Simulation summary

DFT (r2SCAN) gives N$_{4}$Sc$_{2}$YZr (R3m) a wavelength of the reflectance dip of 630 nm and a reflectance at the dip minimum of 4 %.
DFT (r2SCAN) gives Ta5Mo4Au (P4/mmm) a wavelength of the reflectance dip of 440 nm and a reflectance at the dip minimum of 50 %.
DFT (r2SCAN) predicts that BaGe$_{2}$YZn$_{2}$ (P6$_{3}$/mmc) has a wavelength of the reflectance dip of 460 nm and a reflectance at the dip minimum of 37 %.
DFT (r2SCAN) predicts that PtRh$_{4}$Y$_{5}$ (P4/mmm) has a wavelength of the reflectance dip of 430 nm and a reflectance at the dip minimum of 34 %.
r²SCAN+U+rVV10 gives O$_{2}$TeV (C2/m) a wavelength of the reflectance dip of 520 nm and a reflectance at the dip minimum of 47 %.
DFT (r2SCAN) predicts that BiO$_{6}$Pt$_{3}$ (Cmmm) has a wavelength of the reflectance dip of 510 nm and a reflectance at the dip minimum of 28 %.
DFT (r2SCAN) gives SrCu5As2 (Immm) a wavelength of the reflectance dip of 620 nm and a reflectance at the dip minimum of 30 %.
DFT (r2SCAN) gives NbRh$_{6}$Ti$_{5}$ (Immm) a wavelength of the reflectance dip of 470 nm and a reflectance at the dip minimum of 51 %.
DFT (r2SCAN) predicts that CMnZr (P$\bar{6}$2m) has a wavelength of the reflectance dip of 390 nm and a reflectance at the dip minimum of 38 %.
DFT (r2SCAN) predicts that La5AgAl4 (P4/mmm) has a wavelength of the reflectance dip of 550 nm and a reflectance at the dip minimum of 56 %.
DFT (r2SCAN) gives Al$_{6}$Ga$_{12}$Ge (R$\bar{3}$) a wavelength of the reflectance dip of 460 nm and a reflectance at the dip minimum of 77 %.
DFT (r2SCAN) gives Co$_{4}$MnMo (F$\bar{4}$3m) a wavelength of the reflectance dip of 500 nm and a reflectance at the dip minimum of 56 %.
DFT (r2SCAN) predicts that NbO2 (C2) has a wavelength of the reflectance dip of 610 nm and a reflectance at the dip minimum of 20 %.
DFT (r2SCAN) gives Ag$_{2}$BaSn$_{2}$ (P4/nmm) a wavelength of the reflectance dip of 520 nm and a reflectance at the dip minimum of 35 %.
DFT (r2SCAN) predicts that RhTi (Cmmm) has a wavelength of the reflectance dip of 500 nm and a reflectance at the dip minimum of 46 %.
DFT (r2SCAN) predicts that AuPd$_{2}$Ti (P4/mmm) has a wavelength of the reflectance dip of 530 nm and a reflectance at the dip minimum of 52 %.
DFT (r2SCAN) predicts that GaMg$_{3}$Zn (C2/m) has a wavelength of the reflectance dip of 680 nm and a reflectance at the dip minimum of 71 %.
DFT (r2SCAN) gives BO$_{5}$Sr$_{3}$ (I4/mcm) a wavelength of the reflectance dip of 720 nm and a reflectance at the dip minimum of 2 %.
r²SCAN+rVV10 gives Ca$_{2}$Si$_{2}$SrZn$_{2}$ (R$\bar{3}$m) a wavelength of the reflectance dip of 720 nm and a reflectance at the dip minimum of 38 %.
DFT (r2SCAN) gives AgAlPdZr (F$\bar{4}$3m) a wavelength of the reflectance dip of 440 nm and a reflectance at the dip minimum of 35 %.
DFT (r2SCAN) predicts that In$_{5}$Y$_{4}$Zn$_{2}$ (P2/m) has a wavelength of the reflectance dip of 510 nm and a reflectance at the dip minimum of 52 %.
DFT (r2SCAN) predicts that CoHfIn (Cmcm) has a wavelength of the reflectance dip of 400 nm and a reflectance at the dip minimum of 50 %.
DFT (r2SCAN) predicts that HfSiTi (P$\bar{6}$2m) has a wavelength of the reflectance dip of 440 nm and a reflectance at the dip minimum of 40 %.
DFT (r2SCAN) gives Y6Zn23P (Fm-3m) a wavelength of the reflectance dip of 480 nm and a reflectance at the dip minimum of 53 %.
DFT (r2SCAN) gives CuGa$_{3}$La (I$\bar{4}$m2) a wavelength of the reflectance dip of 700 nm and a reflectance at the dip minimum of 53 %.
DFT (r2SCAN) gives AlCu$_{3}$Sc$_{2}$ (P6$_{3}$/mmc) a wavelength of the reflectance dip of 600 nm and a reflectance at the dip minimum of 56 %.
DFT (r2SCAN) gives BGe$_{2}$Os$_{2}$Y$_{2}$ (C2/m) a wavelength of the reflectance dip of 620 nm and a reflectance at the dip minimum of 39 %.
DFT (r2SCAN) gives Ni$_{4}$SnY (F$\bar{4}$3m) a wavelength of the reflectance dip of 410 nm and a reflectance at the dip minimum of 44 %.
DFT (r2SCAN) predicts that Al$_{3}$Ni$_{2}$Tm (P6/mmm) has a wavelength of the reflectance dip of 440 nm and a reflectance at the dip minimum of 41 %.
r²SCAN+rVV10 gives As$_{2}$SeZr (P4mm) a wavelength of the reflectance dip of 540 nm and a reflectance at the dip minimum of 42 %.
DFT (r2SCAN) predicts that Mg$_{6}$Ni$_{6}$Y (Immm) has a wavelength of the reflectance dip of 490 nm and a reflectance at the dip minimum of 46 %.
DFT (r2SCAN) predicts that AgAu$_{3}$Sc$_{4}$ (R$\bar{3}$m) has a wavelength of the reflectance dip of 510 nm and a reflectance at the dip minimum of 27 %.